With r²SCAN+D3, we obtain for Hf2Te (P4/nmm) a computed bandgap of 0.00 eV.

Calculations on HgRh2S4 (Fd-3m) with G0W0 with spin-orbit coupling yield a computed bandgap of 1.31 eV.

Calculations on Cs₂Th₅Sb₆ (R3̄m) with HSE06 yield a computed bandgap of 0.00 eV.

Calculations on LiZn2AlS4 (Pc) with HSE06 yield a computed bandgap of 4.14 eV.

Calculations on Ce₂W₃O₁₂ (C2/c) with HSE06 yield a computed bandgap of 3.17 eV.

Calculations on HgV₂TeO₈ (P2₁/c) with r2SCAN yield a computed bandgap of 2.59 eV.

With HSE06, we obtain for LiAl₅Sb₄Te₂ (C2) a computed bandgap of 1.90 eV.

Calculations on Na₂MgSbBr (P4/nmm) with optB86b-vdW yield a computed bandgap of 1.19 eV.